{"formula": "beta-Nb2C(11-20) slab", "case": "8.1 Å film", "xc": "DFT-r2SCAN", "electron work function [eV]": 3.27}
{"formula": "Ta4Al2CN(11-20) slab", "sg": "P-3m1", "case": "4.5 Å film", "xc": "DFT-HSE06", "electron work function [eV]": 3.79}
{"formula": "Ti5Co4Cu(101) slab", "sg": "P4/mmm", "case": "11.5 Å film", "xc": "r2SCAN+rVV10", "remark": "doubtful", "electron work function [eV]": 4.01}
{"formula": "Ta4SnC2As(11-20) slab", "sg": "P-6m2", "case": "6.5 Å film", "xc": "DFT-PBEsol", "electron work function [eV]": 4.25}
{"formula": "Au3In3Sn2(110) slab", "sg": "Pmm2", "case": "7.1 Å film", "xc": "WC", "electron work function [eV]": 4.35}
{"formula": "Co2WSi2(100) slab", "sg": "I4/mmm", "case": "3.5 Å film", "xc": "DFT-HSE06", "remark": "doubtful", "electron work function [eV]": 4.68}
{"formula": "PtAg3", "sg": "Pm-3m", "case": "(311) surface, 3.6 Å film", "xc": "DFT-PBEsol", "electron work function [eV]": 4.63}
{"formula": "V3W3Ge2(10-10) slab", "sg": "R32", "case": "5.9 Å film", "xc": "DFT-r2SCAN", "electron work function [eV]": 4.24}